Simulation summary

Nb6IrAl (space group Pm-3), on the lattice of W6IrAl; r2SCAN; resistivity at 300 K: 57.4 μΩ cm